ωB97M-V/SMD//B3LYP-D4 with 12 explicit outer waters plus a DLPNO-CCSD(T) correction found without them predicts that the aqueous equilibrium [NbO(O2)2(H2O)2]⁻ ⇌ [NbO(O2)2(OH)]²⁻ + H2O + H⁺ (ligand, in any protonation state: peroxide) (remark: the same calculation in ωB97M-V/SMD missed its lab check; the method's mean absolute error on like measurements is 1.9 log units) has an acid dissociation constant (pKa) at 25 °C of 6.8.